First-principles data

crystal & symmetry & system & functional & remark & result \\
\hline
SrHI & P4/nmm & ultrathin sheet, 2 layers thick & MVS & - & ionization energy 6.88 eV \\
Rh8Ir(0 0 1) & I4/mmm & 3.8 Å thick & r²SCAN+D3(BJ)+SOC & - & workfunction 5.23 eV \\
InZn2Mg5 & Fmmm & - & DFT-PBEsol & - & density of states N(E) averaged over approximately EF ± 0.4 eV 0.373 states/eV per atom \\
GaBNP(11-20) & P3m1 & 7.9 Å thick & DFT-PBEsol & - & computed minimum vertical band gap 1.314 eV \\
NiRu3Mo2(11-20) & P3m1 & 6.8 Å thick & DFT-r2SCAN & - & computed band-gap energy 0.00 eV \\
Al6NbTi & C2/m & neutral point defect V_Al (next to 8 Al, 2 Nb and 2 Ti), supercell size: 24 atoms, reference: pure elements & DFT-PBEsol & - & E_f 2.54 eV \\
AlLa3O & Cmcm & - & SevenNet-l3i5 (machine-learned potential) & without LO-TO splitting & highest Γ-point phonon frequency 266 cm^-1 \\
B4P3As & P3m1 & - & optPBE-vdW & - & computed minimum vertical band gap 2.621 eV \\